Calculations on RbY2TlSe4 (space group P-6m2) with DFT-HSE06 yield a CBM effective mass of 0.68 mₑ.
With DFT-r2SCAN, we obtain for orthorhombic perovskite CdO3Ti (space group #62) (+1.6% uniaxial deformation along [001]) a CBM effective mass of 0.88 mₑ.
Calculations on SnAl2O4 (space group Cmcm) with DFT (LDA) yield a CBM effective mass of 0.55 mₑ.
Calculations on BiF6Tl (space group #148) with DFT-r2SCAN yield a CBM effective mass of 1.62 mₑ.
As measured, unstrained AsGa (phase not stated) has an electron mass of 0.0667 m_e (28 K, band-edge mass, conduction band minimum, cyclotron resonance). With DFT-r2SCAN, we obtain for 2H-AsGa ([0001], [1-100] shear strain component = +3.6%) a CBM effective mass of 0.05 mₑ.
Calculations on Al2O6Sr3 (space group #167) with MS1 yield a CBM effective mass of 0.45 mₑ.
Calculations on C30H18 (space group #14) (under 6 GPa) with r2SCAN+D3(BJ) yield a CBM effective mass of 1.33 mₑ.
Calculations on B1 FNa (biaxially strained by -0.8% in the (001) plane) with DFT-PBEsol yield a CBM effective mass of 0.56 mₑ.
Calculations on monoclinic Ga2S3 (space group Cc) with DFT-PBEsol yield a CBM effective mass of 0.22 mₑ.
With AK13, we obtain for ordered Hg0.25Zn0.75Se0.5Te0.5 (space group #160) a CBM effective mass of 0.15 mₑ.
With DFT-r2SCAN, we obtain for Mg4SSe2Te (space group C2) a CBM effective mass of 0.25 mₑ.
Calculations on ordered Sc0.5Al0.5N (space group #8) with DFT (LDA) yield a CBM effective mass of 0.22 mₑ.
With DFT-HSE06, we obtain for Cl6CuLi3 (space group #146) a CBM effective mass of 2.04 mₑ.
With DFT-r2SCAN, we obtain for AlFeMgNb (space group #216) a CBM effective mass of 0.35 mₑ.
With DFT-PBEsol, we obtain for ordered Ag2HfSe2.5S0.5 (space group #6) a CBM effective mass of 0.45 mₑ.
Calculations on RbS2Sc (space group #194) (at the lattice parameters of CsScS2) with DFT (LDA) yield a CBM effective mass of 0.62 mₑ.
With r2SCAN+D3(BJ)-ATM, we obtain for SrZnGe2O6 (space group R-3) a CBM effective mass of 0.38 mₑ.
Calculations on HfPtS3Se3Zr (space group #8) with TASK (remark: doubtful) yield a CBM effective mass of 1.66 mₑ.
With DFT-r2SCAN, we obtain for BaCa5O6 (space group C2/m) (+3% biaxial strain in the (001) plane) (remark: doubtful) a CBM effective mass of 0.57 mₑ.
With DFT-r2SCAN, we obtain for AgLa2LiO2S2 (space group #115) a CBM effective mass of 0.43 mₑ.
With GLLB-SC, we obtain for AlBN2 (space group #115) a CBM effective mass of 0.45 mₑ.
Calculations on ordered Rb0.5Na0.5PbSb0.25As0.75 (space group #8) (+2% biaxial (001) strain at constant perpendicular cell length) with DFT-HSE06 yield a CBM effective mass of 0.24 mₑ.
Calculations on Ga2AlB2As5 (space group P1) with DFT-r2SCAN yield a CBM effective mass of 0.33 mₑ.
With DFT-r2SCAN, we obtain for Mg3WN4 (space group C2/m) (-0.5% biaxial strain in the (001) plane) a CBM effective mass of 1.24 mₑ.